Calculated properties

compound & symmetry & system & method & remark & result \\
\hline
added Y atom in a-SiBCN (8% H) & - & E$_{F}$ at midgap & PBEsol on r2SCAN geometries & not checked against measurements; the glass is a bond-switching model; the cell was lower at charge 0, which isn't counted; the guest binds to a flaw of the glass in some cells & most stable charge state 1 e \\
gallium(III) arsenide (GaAs) & F$\bar{4}$3m & Ga-site Be impurity at the Lomer edge dislocation with As core, Burgers vector 1/2⟨110⟩, line along ⟨110⟩, glide plane (001), core structure: 5/7 ring, one defect per 16.0 Å of line & HSE06 on r2SCAN geometries & not checked against measurements; the crystal between the cell's cores is strongly sheared & equilibrium charge state q at the dislocation core for E$_{F}$ = E$_{VBM}$ + 47% of E$_{g}$ -1 e; most stable charge state in the bulk with the Fermi level 47% of the way up the gap -1 e \\
added Zr atom in a-Si$_{3}$N$_{4}$ & - & E$_{F}$ at midgap & HSE06 on r2SCAN geometries & not checked against measurements; a learned potential made the glass; no lower charge was tried; the guest binds to a flaw of the glass in some cells & most stable charge state 0.00 e \\
an extra Mo atom in amorphous Y2O3 & - & Fermi level at mid-gap & DD-PBE0 on r2SCAN geometries & not checked against measurements; a learned potential made the glass & most stable charge state 4 e \\
an extra Nb atom in hydrogenated amorphous silicon carbonitride (SiCN:H) with 39% H & - & Fermi level at mid-gap & HSE06 on r2SCAN geometries & not checked against measurements; the glass is a bond-switching model; no lower charge was tried & most stable charge state 0.00 e \\
an extra Ni atom in amorphous Y2Si2O7 & - & Fermi level at mid-gap & r²SCAN & not checked against measurements; a learned potential made the glass & most stable charge state 1 e \\
added Zn atom in a-La$_{2}$Si$_{2}$O$_{7}$ & - & E$_{F}$ at midgap & PBEsol on r2SCAN geometries & not checked against measurements; a learned potential made the glass & most stable charge state 2 e \\
added Ru atom in a-SrTiO$_{3}$ & - & E$_{F}$ at midgap & r²SCAN & not checked against measurements; a learned potential made the glass & most stable charge state 2 e \\
added Ag atom in a-SiOCN (11% H) & - & E$_{F}$ at midgap & HSE06 on r2SCAN geometries & not checked against measurements; the glass is a bond-switching model & most stable charge state 1 e \\
carborundum (SiC) & P6$_{3}$mc & nitrogen interstitial at the 90-degree Si-core basal-plane Shockley partial, 4H polytype, Burgers vector 1/3⟨1-100⟩, line along ⟨11-20⟩, glide plane (0001), core structure: glide set, with the double-period reconstruction, one defect per 12.3 Å of line & HSE06 on r2SCAN geometries & not checked against measurements & thermodynamically stable defect charge state at the core, midgap Fermi level 1 e; stable q (bulk site, E$_{F}$ − E$_{V}$ = E$_{g}$/2) 0.00 e; core-site defect level (+2/+1) above bulk E$_{v}$ 0.65 eV; core-site defect level (+1/-1) above bulk E$_{v}$ 1.96 eV; charge transition level ε(+3/+1) in the bulk, relative to the VBM 0.67 eV; charge transition level ε(+1/0) in the bulk, relative to the VBM 0.96 eV \\
elemental silicon (Si) & Fd$\bar{3}$m & substitutional Al on the Si site at a perfect 60° dislocation, Burgers vector 1/2⟨110⟩, line along ⟨110⟩, glide plane (111), core structure: glide set, with a 5/7 ring and its core atoms paired along the line, one defect per 15.4 Å of line & HSE06 on r2SCAN geometries & not checked against measurements & thermodynamically stable defect charge state at the core, midgap Fermi level -1 e; stable q (bulk site, E$_{F}$ − E$_{V}$ = E$_{g}$/2) -1 e \\
added Ga atom in a-Zn$_{2}$SiO$_{4}$ & - & E$_{F}$ at midgap & PBEsol on r2SCAN geometries & not checked against measurements; a learned potential made the glass & most stable charge state 3 e \\